First-principles data

When K on Pb's site in Pb2ZrTiO6 in R3m (on the 3a site with 9 O neighbours at a mean 2.77 Å) is calculated with HSE06 (remark: this charge state isn't settled), the shortest K–O bond length, q = +3 is 2.69 angstrom, the distance of the K atom from the lattice site, charge +3 is 0.41 angstrom, the shortest K–O bond length, q = -1 is 2.81 angstrom and the distance of the K atom from the lattice site, charge -1 is 0.35 angstrom.